Computed values

Within r2SCAN, TiSn₃S₄Se₄ (C2/m) (+2.4% strain along the [001] axis, no transverse cell relaxation) is found to have a calculated smallest direct gap of 0.543 eV.
Within GFN1-xTB (tight binding), InB3P4 (R3m) is found to have a lowest q = 0 optical phonon frequency ν_opt (minus sign if imaginary) of 32.67 1/cm.